LuRuO4 in P2_1/c by r2SCAN => conduction-band effective mass 1.10 m0
Lu2O2(O2) in C2/m by r2SCAN => conduction-band effective mass 3.60 m0
Li2AsHS4 in Pmn2_1 by r2SCAN => conduction-band effective mass 0.89 m0
NaSrP in P-62m by r2SCAN+rVV10 => conduction-band effective mass 0.35 m0
Ca3Ti2O7 in Imm2 by r2SCAN => conduction-band effective mass 0.97 m0
C3H4CuN3S in P2_1/c by r2SCAN+rVV10 => conduction-band effective mass 2.40 m0
NaTiBr4 in P2/m by r2SCAN+U+rVV10 => conduction-band effective mass 15.00 m0
C14H32Br6P2Se in P-1 by r2SCAN+rVV10 => conduction-band effective mass 2.70 m0
C9H12N6O5 in P-1 by r2SCAN+rVV10 => conduction-band effective mass 7.50 m0
Zn3In2O6 in P1 by r2SCAN => conduction-band effective mass 0.21 m0
BaNb2O6 (barium metaniobate) in P4/m by r2SCAN => conduction-band effective mass 1.20 m0
Li4InSbO6 in C2 by r2SCAN => conduction-band effective mass 0.47 m0